Simulation summary

Task: estimate the DFT (r2SCAN) result for tetragonal C1 Ca1 Li2 O4 in I-42m.
Answer: net magnetic moment μ 0.0 Bohr magnetons per atom

In the lab, Y3Fe5O12 (Ia-3d) shows a saturation moment per atom of 0.25 μB (garnet).
Q: What does r2SCAN+U give for yttrium iron garnet (Y3Fe5O12)?
A: The net magnetic moment μ is 0.2 Bohr magnetons per atom.

Task: estimate the DFT (r2SCAN) result for tetragonal KBaIr2Ge6 (potassium barium iridium germanide) in P4mm.
Answer: net magnetic moment μ 0.0 Bohr magnetons per atom

Task: estimate the r2SCAN+rVV10 result for tetragonal Cr1 F14 Li2 O1 Ti2 in I41/a.
Answer: net magnetic moment μ 0.0 Bohr magnetons per atom

Task: estimate the r2SCAN+rVV10 result for BaRh4P4 in P4/mmm.
Answer: net magnetic moment μ 0.0 Bohr magnetons per atom

Task: estimate the DFT (r2SCAN) result for orthorhombic FeInS3 (iron indium sulfide) in Cmcm.
Answer: net magnetic moment μ 0.0 Bohr magnetons per atom

Q: What does DFT (r2SCAN) give for rhombohedral AlSnF6 (aluminum tin fluoride) in R-3?
A: The net magnetic moment μ is 0.0 Bohr magnetons per atom.

Task: estimate the hybrid DFT (HSE06) result for trigonal AgScTe2 (silver scandium telluride) in P3m1.
Answer: net magnetic moment μ 0.0 Bohr magnetons per atom

Task: estimate the r2SCAN+rVV10 result for orthorhombic Rb2AgAs (rubidium silver arsenide) in Cmcm.
Answer: net magnetic moment μ 0.0 Bohr magnetons per atom

Task: estimate the DFT (PBE) result for LiCa2IO6 in R-3.
Answer: net magnetic moment μ 0.0 Bohr magnetons per atom

Q: What does DFT (r2SCAN) give for SrCr2O7 in P42/nmc?
A: The net magnetic moment μ is 0.0 Bohr magnetons per atom.

Q: What does DFT (r2SCAN) give for monoclinic Ba1 O7 Te2 in P2/c?
A: The net magnetic moment μ is 0.0 Bohr magnetons per atom.

Task: estimate the DFT (r2SCAN) result for K2H2F3(HF2) in C2.
Answer: net magnetic moment μ 0.0 Bohr magnetons per atom

Q: What does DFT (PBE) give for tetragonal W-Mo-Al compound W3MoAl4 in P4mm?
A: The net magnetic moment μ is 0.0 Bohr magnetons per atom.

Task: estimate the r2SCAN+rVV10 result for BaSr2Mn6N6 in R-3.
Answer: net magnetic moment μ 0.0 Bohr magnetons per atom

Task: estimate the optB86b-vdW result for Ca(OH)Cl in P63mc.
Answer: net magnetic moment μ 0.0 Bohr magnetons per atom